Within PBEsol, the (100) face of ordered Ta0.25Nb0.75N in Imm2 (film thickness 4.4 Å) is found to have a work function of 3.95 eV.

Within LDA, an ultrathin sheet of ZrSnSe4 in P2/m (number of layers: 2) is found to have a work function of 5.97 eV.